First-principles data

Compound & Space group & Case & Theory & Remark & Result & experiment \\
\hline
Zn4TeS3 & P-43m & - & DFT (PBEsol) & - & frequency of the highest optical mode at Γ in the computed cell 307.3 cm⁻¹; formation energy referenced to the F4̄3m phases of ZnTe and ZnS 51.96 meV/atom & - \\
wurtzite AlP & P63mc & (10-10) surface, 6.7 Å film & DFT (LDA) & - & ionization potential 5.90 eV & - \\
tantalum vanadium carbide Ta₂VC₃ & #71 & (0 1 0) slab, 6.5 Å thick film & DFT (PBE) & doubtful: it includes the strain energy of another functional's geometry & surface energy per unit area 1.48 J/m2 & - \\
Pd₆TeSe₅ & #155 & - & AM05 & - & electronic DOS in a window of about ±0.4 eV centered on the Fermi energy 0.541 states/eV per atom & - \\
Hf₄CP₄(1 0 0) & #139 & 4.5 Å thick film & DFT (PBE) & - & calculated lowest direct band-gap energy E_dir 0.570 eV & - \\
beta-Si3N4 & P63/m & (0001) surface, 7.3 Å film & DFT (LDA) & doubtful: it includes the strain energy of another functional's geometry & surface energy per unit area 3.14 J/m2 & Si3N4 (phase not stated): mean surface energy 1.8 J/m² (clean powder) \\
ordered Al₀.₄In₀.₄Ga₀.₂P₀.₆As₀.₄ & #6 & - & DFT (PBE) & - & electron band mass 0.12 m_e & - \\
ordered Na₀.₇₅Li₀.₂₅NbO₃ & #5 & - & DFT (r2SCAN) & doubtful: the cell and its end members may not have kept one structure & formation energy referenced to the C2/c phases of LiNbO₃ and NaNbO₃ -4.363 meV/atom & - \\